1. BiAlPAs (Pmm2): DFT-r2SCAN density of states within about 0.2 eV of the Fermi level 0.251 states/eV per atom
2. trigonal La$_3$Y$_2$LuO$_9$ (P3m1): DFT-PBEsol (remark: doubtful) hole mass (harmonic mean over directions) 4.157 m_e
3. cubic LaPd$_4$Ag (F$\bar{4}$3m): DFT (LDA) volume 17.3 Å³/atom
4. orthorhombic CoZn (Pmmn): WC net moment 0.61 μB/atom
5. monoclinic Al$_5$N$_3$As$_2$ (C2): DFT-r2SCAN mean distance from the N site to its 4 nearest neighbours 1.953 Å
6. orthorhombic IrRhNiAg (Cmm2): DFT-HSE06 net moment 0.60 μB/atom
7. tetragonal TaSiP (P4/nmm): DFT-r2SCAN elastic constant C33 439.7 GPa, elastic constant C44 90.53 GPa, Poisson's ratio (Hill average) 0.235, longitudinal speed of sound in a polycrystal 6.260 km/s, transverse speed of sound in a polycrystal 3.684 km/s, elastic Debye temperature 491.8 K
8. tetragonal Zn$_4$O$_3$S (I$\bar{4}$2m): CAM-B3LYP computed smallest direct gap 5.269 eV